Computed values

a collision-limit estimate on CCSD(T)//PBE0-D3(BJ) predicts that the gas-phase reaction Ti(OMe)3(OEt) → Ti(OMe)3 + OEt (remark: not checked against measurements) has a log10 of the upper-bound first-order rate constant (s⁻¹) in the high-pressure limit at 200 °C of -24.0, a log10 of the upper-bound first-order rate constant (s⁻¹) in the high-pressure limit at 300 °C of -16.2 and a log10 of the upper-bound first-order rate constant (s⁻¹) in the high-pressure limit at 400 °C of -10.7.
a collision-limit estimate on CCSD(T)//PBE0-D3(BJ) gives the gas-phase reaction Sn(OAc)2 → Sn(OAc) + OAc (remark: not checked against measurements; the program warned about an electronic state) a log10 of the upper-bound first-order rate constant (s⁻¹) in the high-pressure limit at 200 °C of -26.3, a log10 of the upper-bound first-order rate constant (s⁻¹) in the high-pressure limit at 300 °C of -18.4 and a log10 of the upper-bound first-order rate constant (s⁻¹) in the high-pressure limit at 400 °C of -12.8.
a collision-limit estimate on CCSD(T)//PBE0-D3(BJ) predicts that the gas-phase reaction Rh(Me-amd)(CO)2 → Rh(Me-amd)(CO) + CO (Me-amd: N,N'-dimethylacetamidinato) (remark: not checked against measurements) has a log10 of the upper-bound first-order rate constant (s⁻¹) in the high-pressure limit at 300 °C of -1.1 and a log10 of the upper-bound first-order rate constant (s⁻¹) in the high-pressure limit at 400 °C of 1.8.
a collision-limit estimate on r²SCAN-D4//PBE0-D3(BJ) gives the gas-phase reaction Mn(CF3)(CO)5 → Mn(CF3)(CO)4 + CO (remark: not checked against measurements) a log10 of the upper-bound first-order rate constant (s⁻¹) in the high-pressure limit at 200 °C of 0.6, a log10 of the upper-bound first-order rate constant (s⁻¹) in the high-pressure limit at 300 °C of 3.7 and a log10 of the upper-bound first-order rate constant (s⁻¹) in the high-pressure limit at 400 °C of 5.8.